Computed values

r2SCAN+rVV10 predicts that a surface Al atom (bonded to 3 O, and to O of the adsorbate; 0.5 Å above the adsorbate-free surface's top heavy atom) beside reacted acetic acid (split into C2H3O2 (on Al) and H (on O)) on clean (0001)-oriented α-Al2O3 surface (coverage 0.73 per nm²) (remark: other products may be lower) has a min. Al-O bond distance of 1.71 Å, a longest Al–O bond of 1.83 Å and an Al(surface)-O(adsorbate) bond distance of 1.79 Å.